{"compound": "wurtzite SiGe", "system": "at 4 GPa", "method": "HSE06@PBE", "calculated bandgap [eV]": 0.9, "measured": "Si0.5Ge0.5 (alloy, amorphous): optical gap = 1.45 eV (film, hydrogenated a-Si,Ge:H, about 50 at.% Ge, glow discharge, Tauc plot)"}
{"compound": "LiSbTe2", "space_group": "#164", "system": "-1% uniaxial strain along [0001]", "method": "HSE06@PBE", "calculated bandgap [eV]": 0.9}
{"compound": "TaRe", "space_group": "#65", "method": "AM05", "D(E) averaged from about 0.2 eV below to about 0.2 eV above E_F [states/eV per atom]": 0.509, "mean carrier speed at the Fermi energy [10⁵ m/s]": 7.028}
{"compound": "HfGe2SiO8", "space_group": "#47", "system": "+0.5% uniaxial strain along [001]", "method": "DFT (LDA)", "electron effective mass [m0]": 0.34}